First-principles data

- singly coordinated O bonded to one Hf near the a-HfO₂/monolayer MoS₂ interface, a-HfO₂ side of interface 1, d = 2.0 Å: TASK (remark: one site in one model; shallow levels aren't counted) energetically favored charge state with EF at the top of the valence band of monolayer MoS₂ 1 e, ground-state defect charge q with εF at the monolayer MoS₂ conduction-band minimum -1 e
- an S vacancy near the interface of h-BN on monolayer MoS2, 1.5 Å into the monolayer MoS2 from interface 2, at a site bonded to 3 Mo: r2SCAN+rVV10 (remark: one site in one model; shallow levels aren't counted; includes a wider rearrangement of the stack; a broken-symmetry spin state) energetically favored charge state with EF at the top of the valence band of monolayer MoS₂ 0.00 e, ground-state defect charge q with εF at the monolayer MoS₂ conduction-band minimum -1 e